Simulation summary

zinc-blende ZnSe, H at an interstitial site, q = +1, n_def = 1 × 10²⁰ cm⁻³, no scattering by free carriers
functional: HSE06 (partly with r2SCAN force constants) + T-matrix and Boltzmann transport
remark: the same calculation in r2SCAN missed its lab check on dopants that give free carriers; the defect's scattering is probably a little low; rough, as an atom is too loosely held to be harmonic
lattice thermal conductivity at 300 K (free paths limited by boundaries to 20 nm): 3.24 W/(m K)
lattice thermal conductivity at 300 K (free paths limited by boundaries to 100 nm): 5.39 W/(m K)
lattice thermal conductivity at 300 K (free paths limited by boundaries to 1000 nm): 7.67 W/(m K)

indium gallium zinc oxide (ZnInGaO₄) [R3m], Sr replacing In, ordered host, 1×10²⁰ defects per cm³ in charge state -1, excluding free-carrier scattering
functional: HSE06 (partly with r2SCAN force constants) + T-matrix and Boltzmann transport
remark: the same calculation in r2SCAN missed its lab check on dopants that give free carriers; the defect's scattering is probably a little low; the real, disordered material conducts heat much less well
lattice thermal conductivity at 300 K (perpendicular to c): 26.1 W/(m K)
lattice thermal conductivity at 300 K (along c): 17.0 W/(m K)

ZB gallium(III) arsenide, Ta replacing Ga, q = +2, n_def = 1 × 10²⁰ cm⁻³, no scattering by free carriers
functional: PBEsol (partly with r2SCAN force constants) + T-matrix and Boltzmann transport
remark: the same calculation in r2SCAN missed its lab check on dopants that give free carriers; the defect's scattering is probably a little low; from a small supercell, whose images affect the defect strongly
lattice thermal conductivity at 300 K (with only the defect's force-constant change): 20.3 W/(m K)

zinc-blende AlAs [F-43m], interstitial P, charge -1, no free-carrier scattering, 1e20 defects/cm³
functional: PBEsol (partly with r2SCAN force constants) + T-matrix and Boltzmann transport
remark: the same calculation in r2SCAN missed its lab check on dopants that give free carriers; the defect's scattering is probably a little low; from a small supercell, whose images affect the defect strongly
lattice thermal conductivity at 300 K (free paths limited by boundaries to 20 nm): 5.51 W/(m K)
lattice thermal conductivity at 300 K (free paths limited by boundaries to 100 nm): 10.2 W/(m K)
lattice thermal conductivity at 300 K (free paths limited by boundaries to 1000 nm): 16.4 W/(m K)

diamond-cubic Ge [Fd-3m], Mn on Ge's site, neutral, 3 unpaired electrons, 1e20 defects/cm³
functional: HSE06 (partly with r2SCAN force constants) + T-matrix and Boltzmann transport
remark: the same calculation in r2SCAN missed its lab check; leaves out scattering by the defect's spin or reorientation; from a small supercell, whose images affect the defect strongly
lattice thermal conductivity at 300 K (with only the defect's mass change): 65.1 W/(m K)
lattice thermal conductivity at 300 K (with only the defect's force-constant change): 30.5 W/(m K)

4H-silicon carbide [P6₃mc], Ru replacing C, 4H, C(k) site, neutral charge state, defect concentration 1×10²⁰ cm⁻³, directionally averaged
functional: HSE06 (partly with r2SCAN force constants) + T-matrix and Boltzmann transport
remark: the same calculation in r2SCAN missed its lab check; from a small supercell, whose images affect the defect strongly; rough, as it relaxed to another structure than r2SCAN's; that move may be an artifact of one k-point
lattice thermal conductivity at 300 K (with only the defect's mass change): 176 W/(m K)
lattice thermal conductivity at 300 K (with only the defect's force-constant change): 235 W/(m K)

alpha-gallium(III) oxide, Al at an interstitial site, defects of charge +3, no scattering by free electrons or holes, mean over crystal directions
functional: HSE06 (partly with r2SCAN force constants) + T-matrix and Boltzmann transport
remark: the same calculation in r2SCAN missed its lab check on dopants that give free carriers; the defect's scattering is probably a little low
lattice thermal conductivity at 300 K (1e17 defects/cm³): 14.7 W/(m K)
lattice thermal conductivity at 300 K (1e18 defects/cm³): 14.6 W/(m K)
lattice thermal conductivity at 300 K (1e19 defects/cm³): 14.0 W/(m K)
lattice thermal conductivity at 300 K (1e20 defects/cm³): 11.0 W/(m K)
lattice thermal conductivity at 300 K (1e21 defects/cm³): 5.80 W/(m K)

c-indium(III) oxide, B replacing O, q = +5, off-site relaxation to a geometry resembling B_i + neighboring vacancy, w/o free-carrier scattering
functional: HSE06 (partly with r2SCAN force constants) + T-matrix and Boltzmann transport
remark: the same calculation in r2SCAN missed its lab check on dopants that give free carriers; the defect's scattering is probably a little low; rough, as it's largely extrapolated to long waves
lattice thermal conductivity at 300 K (1e21 defects/cm³): 4.18 W/(m K)

B4 zinc(II) oxide, Ce replacing Zn, q = +2, defect density 1×10²⁰ cm⁻³, without phonon-carrier scattering, orientational average
functional: PBEsol (partly with r2SCAN force constants) + T-matrix and Boltzmann transport
remark: the same calculation in r2SCAN missed its lab check on dopants that give free carriers
lattice thermal conductivity at 300 K (with only the defect's mass change): 35.5 W/(m K)

wurtzite GaN [P63mc], Li on Ga's site, neutral, 2 unpaired electrons, 1e20 defects/cm³, averaged over directions
functional: r2SCAN + T-matrix and Boltzmann transport
remark: this method missed its lab check; leaves out scattering by the defect's spin or reorientation; the change in the bonds probably reaches beyond the atoms calculated; sensitive to a small gap between the defect's levels
lattice thermal conductivity at 300 K (with only the defect's mass change): 163 W/(m K)
lattice thermal conductivity at 300 K (with only the defect's force-constant change): 79.9 W/(m K)

beta-silicon nitride, vanadium replacing Si, q = +1, defect density 1×10²⁰ cm⁻³, without phonon-carrier scattering, orientational average
functional: PBEsol (partly with r2SCAN force constants) + T-matrix and Boltzmann transport
remark: the same calculation in r2SCAN missed its lab check on dopants that give free carriers; this method makes the pure crystal's conductivity far too high
lattice thermal conductivity at 300 K (with only the defect's mass change): 132 W/(m K)

wurtzite indium(III) nitride [P6₃mc], La replacing In, isotropic average, with 1e20 neutral defects per cm³
functional: HSE06 (partly with r2SCAN force constants) + T-matrix and Boltzmann transport
remark: the same calculation in r2SCAN missed its lab check
lattice thermal conductivity at 300 K (free paths limited by boundaries to 20 nm): 11.3 W/(m K)
lattice thermal conductivity at 300 K (free paths limited by boundaries to 100 nm): 27.2 W/(m K)
lattice thermal conductivity at 300 K (free paths limited by boundaries to 1000 nm): 52.0 W/(m K)